Crystal & Space group & System & Theory & Remark & Result & experiment \\
\hline
Cr$_5$Mo$_2$ & I4/mmm, no. 139 & - & PET-OMat-S (machine-learned potential) & without LO-TO splitting & highest optical phonon frequency at Γ 318 1/cm & - \\
Li3TaO4 & Pmn21 & at 7.5 GPa & r2SCAN & - & electron effective mass 1.01 mₑ & - \\
TiAl$_2$ & I4$_1$/amd, no. 141 & pressure: 5 GPa & PBEsol+DMFT & - & highest long-lived on-site d-electron moment in the paramagnetic (PM) phase 0.094 Bohr magnetons; highest instantaneous on-site magnetic moment of the d electrons 1.650 Bohr magnetons; quasiparticle mass renormalisation 1.138 & - \\
ordered Hf$_{0.5}$Zr$_{0.5}$VSeTe$_3$ & Pm, no. 6 & - & MVS & - & net magnetization 0.22 μB/atom & - \\
NaNbS$_2$ & P-6m2, no. 187 & - & r2SCAN & - & ΔH$_f$ -1.44 eV atom⁻¹ & - \\
1T-SnSe$_2$ & P-3m1, no. 164 & - & HSE06 & doubtful: it includes the strain energy of another functional's geometry & ΔH$_f$ -0.38 eV atom⁻¹ & formation enthalpy -0.4308 eV/atom (298 K) \\
AgCdAlTe3 & Cm & +0.8% biaxial strain in the (001) plane & r2SCAN & - & cell volume per atom 32.5 A^3/atom & - \\
BaSiO$_3$ & P2$_1$2$_1$2$_1$, no. 19 & pressure: 1.5 GPa & DD-r²SCANH & - & calculated direct band gap 8.380 eV & - \\
ordered Mg$_{0.2}$Cd$_{0.8}$S$_{0.4}$Se$_{0.6}$ & R3m, no. 160 & - & GW (G0W0@r²SCAN) & - & calculated VBM–CBM gap 1.91 eV & - \\
Ca$_5$Ag$_4$Al & P4/mmm, no. 123 & - & M06-SX & doubtful & DOS near E$_F$ (about ±0.2 eV) 0.484 states/eV per atom & - \\
InGeP & P6$_3$mc, no. 186 & - & HSE06 & - & calculated VBM–CBM gap 0.00 eV & - \\
Cr2Ru3Cu & P4/mmm & - & PBEsol & - & cell volume per atom 12.5 A^3/atom & - \\
Mn$_3$NbFe$_2$ & P4/mmm, no. 123 & - & PBEsol & - & DOS near E$_F$ (about ±0.2 eV) 1.202 states/eV per atom; spin polarization near the Fermi level 46.55 %; shear modulus (VRH average) 80.14 GPa; E$_{Hill}$ 215.7 GPa; elastic stiffness c11 316.8 GPa; elastic stiffness c12 189.9 GPa & - \\
ordered Hf$_{0.25}$Ti$_{0.25}$Zr$_{0.5}$Te$_2$ & C2, no. 5 & - & HSE06+D3(BJ) & - & calculated VBM–CBM gap 0.00 eV & - \\
GeH$_3$Cl & Cmc2$_1$, no. 36 & pressure: 1 GPa & r²SCAN+D3(BJ)-ATM & - & cell volume per atom 14.6 A^3/atom & - \\
Mo6MnFeAl4C4 & Cm & - & HISS & - & calculated VBM–CBM gap 0.00 eV & - \\
ordered Sr$_3$Al$_{0.5}$In$_{0.5}$O & Fm-3m, no. 225 & biaxial ε$_∥$ = -0.75%, (001) plane & r2SCAN & - & cell volume per atom 27.8 A^3/atom & - \\
SiSe$_2$ & P-3m1, no. 164 & biaxial ε$_∥$ = +1.5%, (0001) plane & M06-SX & - & electron effective mass 0.31 mₑ & - \\
ScPb$_2$TaO$_6$ & P4/mbm, no. 127 & under uniaxial strain of -1% in the [100] direction & HSE06 & - & unit-cell parameter c 8.254 Å; density ρ 9.188 g/cm3; mean NN distance 2.096 Å; shortest O–neighbor distance in the first coordination shell 1.977 Å; maximum first-shell O–neighbour separation r$_{max}$ 2.150 Å; mean transverse strain ε$_{trans}$ 0.288 % & - \\
BeTe & F-43m & -1.2% uniaxial strain along [110] & WC & - & electron effective mass 0.35 mₑ & - \\
CdSn2Se2Te & I4/mmm & - & LDA & - & cell volume per atom 26.4 A^3/atom & - \\
BaSrSe2O8 & P-3m1 & - & SevenNet-0 (machine-learned potential) & - & incompressibility 43 GPa & - \\
NiNO$_2$F$_6$ & Cmmm, no. 65 & - & rev-vdW-DF2 & doubtful: the average over energy may be far from the value at the Fermi level itself, and can even change the other way & DOS near E$_F$ (about ±0.2 eV) 0.809 states/eV per atom & - \\
LuNiGa$_5$ & P4/mmm, no. 123 & - & mBEEF & - & cell volume per atom 16.5 A^3/atom & - \\